Calculated properties

r2SCAN gives the H-O pair (interstitial H and interstitial O) in Co (Fm-3m) (108-site supercell, 3.56 Å apart, sharing 1 host neighbour, H beside 6 Co, O beside 6 Co) a magnetic moment of H of 0.02 μB and a magnetic moment of O of 0.16 μB.